Computed values

compound; case; method; remark; result
InGaZnO4 quenched into the amorphous state at 270 K ps⁻¹; "Ga atom (bonded to 4 O; 3.52 Å from the defect) at an O vacancy holding one H (charge -1; as H on metal; the missing O was bonded to 1 In, 1 Ga and 2 Zn; nearest metals Zn at 1.7 Å, Zn at 1.8 Å, Ga at 1.8 Å, In at 2.6 Å and Zn at 3.3 Å)"; r²SCAN; "such values missed their lab check; a learned potential made the glass; it may ionize in a larger cell; metals trap two of the electrons, and in HSE06 such forms are almost never as stable as charge +1"; "⁷¹Ga QCC (C_Q) 13.6 MHz; ηQ 0.57"
amorphous-phase Ga2O3; Ga atom (bonded to 6 O at 1.89 to 2.17 Å), defect-free, melt-quenched sample 2; HSE06 on r2SCAN geometries; "such values missed their lab check; a learned potential made the glass"; ⁷¹Ga QCC (C_Q) -12.1 MHz